Simulation summary

HSE06 on r²SCAN geometries gives a Zn atom (neighbours O at 1.83, 1.91 and 1.96 Å; nearest metal Zn at 2.94 Å; 2.34 Å from the defect) at an O vacancy (charge +1; the missing O was bonded to 5 Zn; nearest metals Zn at 2.2 Å, Zn at 2.2 Å, Zn at 2.3 Å, Zn at 2.4 Å and Zn at 2.7 Å) in amorphous Ga-Zn oxide (Ga:Zn = 1:5) (remark: not checked against measurements; a learned potential made the glass; it may ionize in a larger cell; the isotropic part lacks core polarization; this form is never the stable one in HSE06) an isotropic value of the ⁶⁷Zn hyperfine A tensor of 13.7 MHz, a principal value of A(⁶⁷Zn) with the smallest magnitude of 10.9 MHz, an intermediate-magnitude principal value of the ⁶⁷Zn hyperfine tensor of 12.6 MHz and a principal value of A(⁶⁷Zn) with the largest magnitude of 17.5 MHz.
HSE06 on r²SCAN geometries gives a Zn atom (neighbours O at 1.93, 1.99, 2.02 and 2.04 Å; H at 1.67 Å; nearest metal In at 2.95 Å; 1.67 Å from the defect) at interstitial H (charge 0; as H on metal; nearest metals Zn at 1.7 Å, In at 1.9 Å, Ga at 2.8 Å, Zn at 2.8 Å and In at 2.9 Å) in InGaZnO4 (amorphous) (remark: a learned potential made the glass; the structure isn't a minimum in HSE06; the isotropic part lacks core polarization; this form is never the stable one in HSE06) an isotropic value of the ⁶⁷Zn hyperfine A tensor of -43.0 MHz, a principal value of A(⁶⁷Zn) with the smallest magnitude of -24.1 MHz, an intermediate-magnitude principal value of the ⁶⁷Zn hyperfine tensor of -45.8 MHz and a principal value of A(⁶⁷Zn) with the largest magnitude of -59.1 MHz.